DFT results

Calculations on gaseous TiCp(NMe2) (name: (cyclopentadienyl)(dimethylamido)titanium) with binary-encounter-Bethe (BEB) theory on Hartree-Fock orbitals with an ωB97M-V threshold (remark: not checked against measurements; Hartree-Fock's electronic state may differ from DFT's) yield an electron-impact TICS at 50 eV of 21.6 Å², an electron-impact TICS at 70 eV of 22.8 Å², an electron-impact TICS at 100 eV of 22.2 Å², an electron-impact TICS at 200 eV of 17.7 Å², an electron-impact TICS at 500 eV of 10.5 Å² and an electron-impact TICS at 1000 eV of 6.35 Å².
With r2SCAN ΔSCF on r2SCAN+rVV10 geometries, we obtain for an O atom (in Cl2MoO2; bonded to Mo, and to Ga of the surface) of reacted MoO2Cl2 (split into ClMoO2 (on Ga and N) and Cl (on Ga)) on bare (10-10) face of GaN (coverage 1.01 per nm²) (remark: not checked against measurements; other products may be lower) an O 1s initial-state shift vs. Mo-bound O in MoO2Cl2(g) of -0.48 eV.
Calculations on an F atom (in F4Mo; bonded to Mo; one of 3 alike) of reacted MoF6 (split into F4Mo (on Co and Si) and 2 × F (on Si)) on bare CoSi2(111), ending in a Si-Co-Si trilayer (coverage 0.91 per nm²) with PBEsol ΔSCF on r2SCAN+rVV10 geometries (remark: its lab check passed, but had no case like this; other products may be lower) yield a F 1s BE (vs. EF, one-point calibration to experiment) of 684.42 eV.
Calculations on H migration by the interstitial mechanism in Ti2N [P42/mnm] (at the highest saddle for diffusion in three dimensions, H next to 4 Ti and 2 N) with r²SCAN yield a closest H-Ti contact of 1.73 angstrom, a closest H-N contact of 2.08 angstrom, a distance from H to the nearest ideal Ti lattice site of 1.71 angstrom and a H jump distance of 1.95 angstrom.
Calculations on the dissociative attachment process e + GeOI2 → I⁻ + GeOI in the gas phase with r2SCAN-D4//ωB97X-D3(BJ) (remark: not checked against measurements) yield a 0 K thermochemical limit for the reaction of -0.97 eV.
With r2SCAN+rVV10, we obtain for the band of the Si-O stretch of O bonded to Hf and Si (one mode per cell) at the reacting site before the step O-H* + O-Hf(NEtMe)3* → (O)2Hf(NEtMe)2* + HNEtMe (earlier: Hf(NEtMe)4 binds at O-H and loses NEtMe as HNEtMe) on a-SiO2 surface at a coverage of 4.1 OH/nm² (1.5 nm² cell) (remark: such values missed their lab check in r2SCAN+rVV10; one small patch, and a learned potential made the glass) a harmonic vibrational frequency of 984 cm⁻¹ and a harmonic frequency with H replaced by D of 994 cm⁻¹.
With HSE06 on r2SCAN geometries, we obtain for a Zn atom (bonded to 4 O; 2.65 Å from the defect) at interstitial H (charge -1; as a hydroxyl; nearest metals Zn at 2.5 Å, Ga at 2.6 Å, Zn at 2.6 Å, Zn at 2.6 Å and In at 2.7 Å) in amorphous In-Ga-Zn oxide (In:Ga:Zn = 3:1:2) (remark: such values missed their lab check; a learned potential made the glass; it may ionize in a larger cell; metals trap two of the electrons, and in HSE06 such forms are almost never as stable as charge +1; includes a lasting rearrangement of the glass) a ⁶⁷Zn C_Q of 14.7 MHz.
With r2SCAN-D4//PBE0-D3(BJ), we obtain for the gas-phase reaction ZrCl3(OEt) → ZrCl2(OEt) + Cl (remark: not checked against measurements) a bond dissociation enthalpy at 298 K of 489.5 kJ/mol.
With r2SCAN+rVV10, we obtain for one W atom on free-standing monolayer 1H-WS2 with a vacancy of one W and three of its S neighbours (cut from the upper face) (where it lands from below) a net Bader charge of W of 0.90 e, a m_Hirshfeld(W) of 0.00 μ_B, a net spin moment of 0 μ_B, a shortest tungsten–sulfur distance of 2.34 angstrom and a shortest W–W interatomic distance of 2.98 angstrom.
With LAK on r2SCAN geometries, we obtain for an O atom (bonded to 2 In and 1 Ga at 1.83 to 2.13 Å) in In-Ga-O in the amorphous phase (In:Ga at. ratio 2:1) (defect-free, quenched sample 1) (remark: such values missed their lab check; a learned potential made the glass) a C_Q (e²qQ/h) of ¹⁷O of 4.72 MHz.
With ωB97M-V/SMD//B3LYP-D4 with no outer waters, we obtain for [CeCl2(OH)(H2O)5](aq) (dodecahedral, doublet) a lowest Ce–Cl Wiberg bond index of 0.37, a highest cerium–chlorine Wiberg bond order of 0.55, a WBI of the Ce–O(hydroxide) bond of 0.82, a minimum cerium–water Wiberg bond index of 0.24 and a highest WBI among the Ce–H2O bonds of 0.27.
Calculations on one impact of a neutral 50 eV Ar atom on Cl-Si(100)(2×1) with one Si-Cl bond on each dimer atom (incident at 75° from the normal, on a line that passes 1.52 Å from Cl 1.9 Å above the top and 0.90 Å from Cl 1.9 Å above the top, slab at 0 K, depths below the host's highest atom, negative above it) with r2SCAN molecular dynamics (remark: one trajectory, not a mean) yield a projectile's kinetic energy 119.5 fs into the simulation of 41.31 eV.